Calculated properties

## fluorine at a Σ3 (110) twist grain boundary in body-centered cubic molybdenum, 1.19 solute atoms per nm²
PBEsol results
remark: the same calculation in r2SCAN missed its lab check
minimum segregation energy over all sites, relative to the most stable bulk Mo site (negative if bound): -0.68 eV